Relaxed structures from a DFT study of a Ge dangling bond (backed by three Ge) near the interface of GeO2 on Ge(110)

They can include metastable forms and reference structures, such as a clean host or a free molecule. Learned potentials proposed many of the starting structures, and made any amorphous part.

A reaction's end (Ge127H5O71, net moment 1 μB), relaxed in HSE06:
203
Lattice="11.3532 0 0 0 12.0419 0 -0.2367 0.3268 27.2834" pbc="T T T"
Ge 2.768 2.109 0.702
Ge 8.473 6.132 0.75
Ge 1.33 0.134 0.848
Ge 2.616 6.17 0.77
Ge 2.657 10.08 0.809
Ge 8.396 10.119 0.802
Ge 7.085 0.125 0.924
Ge 7.256 3.989 0.882
Ge 1.32 4.078 0.89
Ge 8.651 1.958 0.969
Ge 1.19 8.142 1.044
Ge 7.054 8.11 1.042
Ge 4.247 2.123 2.709
Ge 4.23 6.107 2.719
Ge 5.583 0.075 2.835
Ge 5.71 4.105 2.813
Ge 9.872 6.109 2.827
Ge 4.164 10.107 2.813
Ge 9.814 10.144 2.835
Ge -0.009 0.046 2.911
Ge -0.016 4.13 2.94
Ge 9.998 2.088 2.964
Ge 5.623 8.119 2.992
Ge 11.223 8.145 3.045
Ge 7.016 0.093 4.838
Ge 2.816 2.106 4.755
Ge 2.837 6.108 4.795
Ge 1.419 0.072 4.882
Ge 8.459 2.094 4.867
Ge 1.415 4.118 4.9
Ge 7.041 4.106 4.87
Ge 8.459 6.107 4.855
Ge 1.394 8.104 4.935
Ge 2.811 10.106 4.862
Ge 8.442 10.143 4.86
Ge 7.047 8.117 4.97
Ge 5.622 0.101 6.843
Ge 4.202 2.104 6.803
Ge 4.228 6.117 6.841
Ge 9.893 10.124 6.843
Ge -0.038 0.093 6.861
Ge 9.896 2.1 6.856
Ge -0.036 4.111 6.882
Ge 5.632 4.104 6.867
Ge 9.89 6.108 6.868
Ge -0.045 8.112 6.906
Ge 4.229 10.116 6.864
Ge 5.645 8.114 6.969
Ge 2.775 2.104 8.813
Ge 2.784 10.118 8.848
Ge 7.072 12.137 8.814
Ge 8.488 2.105 8.856
Ge 1.373 4.124 8.889
Ge 7.067 4.107 8.86
Ge 2.804 6.118 8.851
Ge 8.493 6.111 8.904
Ge 1.37 8.106 8.896
Ge 8.477 10.119 8.854
Ge 1.367 12.13 8.867
Ge 7.067 8.105 8.969
Ge 4.219 2.099 10.792
Ge 9.917 2.133 10.848
Ge 5.628 4.106 10.837
Ge 4.242 10.107 10.815
Ge 9.902 10.105 10.849
Ge 5.63 12.128 10.78
Ge -0.033 4.139 10.905
Ge 4.211 6.106 10.875
Ge -0.027 8.117 10.909
Ge -0.058 12.13 10.87
Ge 9.862 6.124 10.962
Ge 5.645 8.107 10.99
Ge 7.166 12.127 12.668
Ge 2.795 2.079 12.785
Ge 8.467 2.132 12.805
Ge 2.902 10.15 12.84
Ge 1.422 12.094 12.817
Ge 1.369 4.083 12.92
Ge 6.956 4.099 12.885
Ge 2.797 6.107 12.895
Ge 1.443 8.152 12.878
Ge 8.506 10.083 12.868
Ge 8.377 6.115 12.976
Ge 6.991 8.155 13.088
Ge 5.877 0.247 14.674
Ge 9.864 1.942 14.798
Ge 4.213 2.028 14.771
Ge -0.046 8.065 14.831
Ge 4.357 10.373 14.835
Ge -0.04 12.017 14.778
Ge 11.196 4.005 14.873
Ge 5.459 4.134 14.871
Ge 9.894 6.076 14.919
Ge 9.884 10.058 14.885
Ge 4.161 6.229 14.956
Ge 5.52 8.26 15.182
O 7.048 0.316 16.049
O 3.139 1.632 16.132
O 6.728 3.962 16.102
O 3.166 10.705 16.094
O 0.882 8.072 16.341
O 0.813 11.99 16.332
O 0.834 4.059 16.352
O 3.074 6.175 16.361
O 9.079 6.33 16.489
Ge 8.466 1.204 16.654
Ge 2.493 12.17 16.744
O 6.14 8.195 16.855
H 6.349 11.431 17.204
Ge 2.068 7.25 17.285
O 5.649 10.92 17.655
O 9.235 12.05 17.726
O 11.112 1.923 17.752
Ge 6.897 3.673 17.809
H 10.682 9.25 17.827
O 7.982 2.334 17.903
Ge 0.244 3.57 17.917
H 10.053 9.647 17.864
Ge 9.134 5.795 18.145
O 2.93 8.522 18.083
Ge 6.107 9.348 18.2
O 2.728 0.244 18.455
O 10.26 4.526 18.452
O 7.564 5.11 18.52
O 1.316 6.294 18.53
O 5.425 3.184 18.599
Ge 10.414 0.715 18.809
O 7.721 9.269 18.861
O 1.525 3.587 19.081
O 9.467 7.088 19.271
O 0.154 11.546 19.407
O 3.818 5.26 19.478
Ge 2.081 5.144 19.607
O 5.085 9.063 19.582
Ge 3.377 8.87 19.73
Ge 1.837 11.717 19.834
Ge 4.792 3.927 20.04
Ge 8.259 8.099 20.024
O 9.852 1.641 20.157
O 6.921 7.069 20.436
O 2.46 10.194 20.376
O 3.131 7.616 20.901
O 3.676 3.037 21.012
O 6.153 4.35 21.029
O 1.96 0.807 21.146
O 1.494 5.419 21.215
O 7.517 0.725 21.35
O 8.765 8.931 21.477
O 4.681 0.479 21.68
Ge 9.005 1.572 21.65
Ge 6.675 5.878 21.651
Ge 3.341 1.567 21.869
Ge 1.969 6.908 21.972
O 8.713 3.205 22.102
O 0.556 7.9 22.186
O 6.3 10.379 22.205
Ge 6.238 12.123 22.334
O 5.346 6.5 22.603
O 8.076 5.714 22.687
Ge 7.721 9.52 22.762
O 10.037 0.945 22.899
O 0.027 10.523 23.036
O 2.887 1.883 23.522
Ge 8.632 4.25 23.471
O 2.661 6.471 23.512
Ge 0.249 8.899 23.571
O 8.561 10.734 23.655
Ge 10.112 11.49 23.744
O 7.216 8.267 23.838
O 6.39 0.728 23.95
Ge 5.751 7.356 24.051
O 10.193 4.514 24.2
O 4.564 3.895 24.377
O 10.155 8.367 24.428
O 7.439 3.742 24.643
O 4.455 8.407 24.589
O 1.575 8.725 24.72
Ge 3.066 3.084 24.774
O 1.754 4.246 24.821
Ge 2.038 7.043 25.023
H 3.989 12.271 25.017
O 0.183 2.141 25.172
Ge 0.075 3.893 25.261
Ge 5.958 4.453 25.252
O 6.121 6.183 25.273
Ge 5.461 12.182 25.323
O 10.457 11.652 25.434
O 0.445 6.38 25.488
O 5.981 10.521 25.622
Ge 10.451 7.454 25.891
Ge 4.758 9.352 26.036
O 3.228 2.311 26.337
Ge 10.85 1.046 26.361
O 3.071 6.741 26.39
O 9.084 6.556 26.452
O 3.377 10.257 26.589
O 5.937 0.982 26.767
O 9.345 1.845 26.799
H 9.042 10.409 26.846
O 5.764 4.058 26.927
O -0.227 4.235 26.96
O 5.406 8.294 27.235
O 10.95 8.545 27.156

A reaction's end (Ge127H5O71, net moment 1 μB), relaxed in HSE06:
203
Lattice="11.3532 0 0 0 12.0419 0 -0.2367 0.3268 27.2834" pbc="T T T"
Ge 2.776 2.11 0.7
Ge 1.333 0.141 0.842
Ge 8.468 6.125 0.753
Ge 2.616 6.169 0.773
Ge 2.652 10.084 0.804
Ge 8.408 10.118 0.786
Ge 7.088 0.119 0.92
Ge 7.255 3.982 0.884
Ge 1.324 4.075 0.889
Ge 8.653 1.952 0.959
Ge 7.057 8.113 1.011
Ge 1.191 8.141 1.05
Ge 4.258 2.117 2.706
Ge 4.238 6.1 2.711
Ge 5.591 0.067 2.832
Ge 5.716 4.098 2.815
Ge 9.882 6.103 2.819
Ge 4.166 10.104 2.802
Ge 9.825 10.143 2.821
Ge -0.002 0.046 2.903
Ge -0.009 4.123 2.935
Ge 10.002 2.085 2.954
Ge 5.626 8.117 2.951
Ge 11.228 8.141 3.05
Ge 7.026 0.086 4.832
Ge 2.832 2.098 4.752
Ge 2.848 6.098 4.787
Ge 8.47 6.099 4.841
Ge 8.455 10.139 4.844
Ge 1.43 0.069 4.872
Ge 8.465 2.087 4.858
Ge 1.429 4.107 4.89
Ge 7.053 4.1 4.867
Ge 1.407 8.097 4.936
Ge 7.061 8.113 4.912
Ge 2.819 10.102 4.854
Ge -0.025 0.09 6.849
Ge 5.642 0.092 6.842
Ge 4.223 2.094 6.8
Ge 9.905 2.091 6.844
Ge 4.243 6.103 6.828
Ge 9.909 6.095 6.85
Ge 9.912 10.12 6.824
Ge -0.022 4.095 6.866
Ge 5.652 4.094 6.866
Ge -0.032 8.102 6.906
Ge 5.656 8.106 6.888
Ge 4.241 10.111 6.852
Ge 2.801 2.092 8.811
Ge 2.809 6.099 8.834
Ge 7.107 8.093 8.845
Ge 2.788 10.118 8.834
Ge 8.506 10.114 8.835
Ge 7.093 12.129 8.818
Ge 8.52 2.091 8.859
Ge 1.39 4.103 8.868
Ge 7.089 4.089 8.861
Ge 8.517 6.091 8.883
Ge 1.387 8.095 8.896
Ge 1.383 12.129 8.852
Ge 4.225 2.083 10.81
Ge 5.641 4.086 10.833
Ge 4.222 6.08 10.847
Ge 5.626 8.094 10.782
Ge 4.244 10.105 10.796
Ge 9.947 10.103 10.82
Ge 5.646 12.116 10.782
Ge 9.952 2.119 10.857
Ge 0.01 4.124 10.899
Ge 9.899 6.101 10.938
Ge 0.003 8.104 10.922
Ge -0.003 12.117 10.879
Ge 7.047 8.132 12.743
Ge 7.171 12.119 12.681
Ge 2.802 2.058 12.815
Ge 8.474 2.124 12.8
Ge 8.525 10.079 12.803
Ge 1.475 12.042 12.846
Ge 1.412 4.094 12.926
Ge 6.946 4.084 12.897
Ge 2.862 6.124 12.911
Ge 8.39 6.093 12.928
Ge 1.485 8.14 12.9
Ge 2.997 10.099 12.887
Ge 5.891 0.21 14.706
Ge 9.882 1.94 14.785
Ge 4.211 1.976 14.812
Ge -0.012 8.075 14.842
Ge 9.903 10.035 14.819
Ge -0.026 12.005 14.781
Ge 11.193 4.023 14.852
Ge 5.437 4.111 14.901
Ge 9.892 6.104 14.895
Ge 4.46 10.277 14.922
Ge 4.209 6.259 15.001
H 7.053 8.196 15.257
Ge 5.565 8.197 15.662
O 3.121 10.647 16.024
O 7.024 0.371 16.099
O 6.737 4.006 16.107
H 8.995 10.045 16.051
O 3.166 1.554 16.192
O 0.822 4.091 16.336
O 3.011 6.33 16.323
O 0.787 8.136 16.428
O 0.795 11.978 16.356
O 9.056 6.359 16.459
Ge 8.465 1.243 16.644
Ge 2.486 12.086 16.764
Ge 2.038 7.356 17.336
H 6.35 11.39 17.303
O 5.606 8.032 17.436
O 5.587 10.846 17.567
O 9.206 12.094 17.737
O 11.078 1.981 17.755
Ge 6.923 3.722 17.812
O 8.036 2.407 17.885
Ge 0.234 3.623 17.908
Ge 9.135 5.867 18.129
O 2.824 8.641 18.202
O 10.296 4.635 18.466
O 7.581 5.162 18.529
Ge 5.912 9.405 18.478
O 2.714 12.109 18.483
O 5.455 3.209 18.599
O 1.333 6.332 18.555
Ge 10.36 0.789 18.819
O 1.542 3.612 19.042
O 7.582 9.379 18.989
O 9.425 7.223 19.2
O 0.067 11.601 19.424
O 3.832 5.279 19.481
Ge 2.095 5.159 19.602
Ge 3.215 8.949 19.874
O 4.885 9.396 19.875
Ge 1.742 11.723 19.876
Ge 4.81 3.948 20.036
Ge 8.227 8.162 20.051
O 9.799 1.722 20.161
O 6.897 7.117 20.458
O 2.201 10.188 20.538
O 3.061 7.602 20.946
O 3.704 3.048 21.007
O 6.174 4.375 21.021
O 1.929 0.884 21.115
O 1.491 5.367 21.219
O 7.492 0.732 21.357
O 8.76 8.945 21.521
O 4.648 0.467 21.686
Ge 8.977 1.585 21.664
Ge 6.672 5.902 21.659
Ge 3.33 1.586 21.857
Ge 1.915 6.853 22.005
O 8.672 3.203 22.152
O 0.483 7.815 22.223
O 6.293 10.394 22.249
Ge 6.212 12.136 22.345
O 5.334 6.5 22.612
O 8.076 5.734 22.69
Ge 7.712 9.536 22.807
O 10.041 0.925 22.867
O -0.003 10.491 23.011
O 2.873 1.901 23.51
Ge 8.621 4.276 23.495
O 2.642 6.444 23.534
Ge 0.214 8.875 23.571
O 8.551 10.746 23.706
Ge 10.113 11.485 23.739
O 7.198 8.27 23.863
O 6.361 0.766 23.951
Ge 5.727 7.363 24.058
O 10.192 4.535 24.204
O 4.561 3.896 24.379
O 10.129 8.369 24.454
O 4.427 8.419 24.576
O 7.44 3.778 24.681
O 1.555 8.72 24.706
Ge 3.06 3.089 24.772
O 1.75 4.251 24.838
Ge 2.027 7.045 25.035
H 3.968 12.29 25.025
O 0.168 2.151 25.155
Ge 0.068 3.901 25.265
Ge 5.94 4.465 25.268
O 6.088 6.196 25.286
Ge 5.441 12.204 25.325
O 10.5 11.651 25.418
O 0.438 6.381 25.509
O 5.964 10.54 25.597
Ge 10.44 7.451 25.908
Ge 4.746 9.368 26.017
O 3.226 2.308 26.33
Ge 10.859 1.05 26.351
O 3.069 6.753 26.396
O 9.08 6.537 26.456
O 3.366 10.264 26.581
O 5.926 0.986 26.776
O 9.339 1.826 26.787
H 9.052 10.42 26.827
O 5.745 4.066 26.942
O -0.231 4.222 26.968
O 5.416 8.303 27.196
O 10.939 8.538 27.175
